{"compound": "CH2CNH adsorbed on Al/Cu-terminated η2-CuAl(001) (axes b < c < a)", "method": "detailed balance with unit sticking on rev-vdW-DF2", "remark": "this method missed its lab check on binding energies", "log10 of the rate constant for desorption in s⁻¹ at 200 °C": -10.5, "log10 of the rate constant for desorption in s⁻¹ at 300 °C": -5.4, "log10 of the rate constant for desorption in s⁻¹ at 400 °C": -1.9}
{"compound": "Ga3AlP4", "space_group": "P-43m", "system": "Ce on Al's site, an ordered alloy", "method": "r2SCAN with HSE06 band edges", "remark": "not checked against measurements", "ZPL energy for electron capture by the +1 charge state [eV]": 1.73, "lattice relaxation energy for electron capture by the +1 charge state [eV]": 0.24, "⟨ħω⟩ (e⁻ capture, initial q = +1) [meV]": 27, "classical electron capture barrier for charge state +1 [eV]": 2.30, "FWHM at 300 K of the luminescence from electron capture by a centre of charge +1 [eV]": 0.27}
{"compound": "Ge-doped (11-23)[1-100] symmetric tilt GB in hcp Ru", "system": "solute on the Ru site 1.2 Å away from the interface plane, boundary area of 0.83 nm² per solute atom", "method": "r²SCAN", "remark": "this method missed its lab check", "ΔE_seg (bulk Ru substitutional reference, negative = exothermic segregation) [eV]": -1.00}
{"compound": "hydroxylated monoclinic HfO2(-111) slab carrying 2.3 bridging and 2.3 terminal OH groups per square nanometer", "system": "band of the wag of CH2 bonded to Al and C (mixed with the rock of CH3 bonded to C; 2 modes per cell) at the reacting site after the step O-H* + AlEt3 → O-AlEt2* + C2H6, 1.3 nm² per periodic cell", "method": "r2SCAN+rVV10", "remark": "not checked against measurements; the product may have lower forms", "IR intensity per cell with the field normal to the surface [km/mol]": 3.8}